crystal; system; functional; remark; result
nitrogen-on-oxygen substitutional defect in InGaZnO₄ (amorphous); at an O site originally bonded to Ga at 1.90 Å, Zn at 2.13 Å, In at 2.18 Å, In at 2.25 Å, Fermi level at the conduction band minimum, against ½N2 and ½O2; DFT-r2SCAN; "a learned potential made the glass; not checked against measurements, and a related check on crystals missed; a single hole may be bound too weakly; one site in one model"; charged-state formation energy (q = 0) 4.71 eV
SiH2N(CH3)2 adsorbed on Si-terminated NiSi2(111); -; RPBE//rev-vdW-DF2; the same calculation in rev-vdW-DF2 missed its lab check; E_form using CH₄, NH₃, SiH₄ and H₂ gases as references 2.04 eV